{"formula": "Hf3Zr3CoGa2", "sg": "#189", "xc": "r2SCAN meta-GGA", "net magnetic moment μ [μ_B/atom]": 0.11}
{"formula": "C13H13BrCuN2O2", "sg": "P-1", "xc": "r²SCAN+rVV10", "net magnetic moment μ [μ_B/atom]": 0.00}
{"formula": "Rb3In3RhO8", "sg": "#166", "xc": "r2SCAN meta-GGA", "net magnetic moment μ [μ_B/atom]": 0.07}
{"formula": "VW2Te2Se4", "sg": "#156", "xc": "r²SCAN+rVV10", "net magnetic moment μ [μ_B/atom]": 0.11}
{"formula": "VCl3·6H2O", "sg": "#14", "xc": "r²SCAN+U+rVV10", "net magnetic moment μ [μ_B/atom]": 0.09}
{"formula": "HgPaI6", "sg": "#12", "xc": "r²SCAN+rVV10", "net magnetic moment μ [μ_B/atom]": 0.12}
{"formula": "Ta5Mo4Fe", "sg": "#123", "xc": "r2SCAN meta-GGA", "net magnetic moment μ [μ_B/atom]": 0.00}
{"formula": "Fe2Pd3", "sg": "#139", "xc": "r2SCAN meta-GGA", "net magnetic moment μ [μ_B/atom]": 1.46}
{"formula": "Ba2AgPuS5", "sg": "Cmc21", "xc": "r²SCAN+rVV10", "net magnetic moment μ [μ_B/atom]": 0.40}
{"formula": "AgCu3Mn4O12", "sg": "#204", "xc": "r²SCAN+U", "net magnetic moment μ [μ_B/atom]": 0.40}
{"formula": "La4SnP2", "sg": "#122", "xc": "r²SCAN+rVV10", "net magnetic moment μ [μ_B/atom]": 0.04}
{"formula": "Ta5VRu6", "sg": "#71", "xc": "r2SCAN meta-GGA", "net magnetic moment μ [μ_B/atom]": 0.00}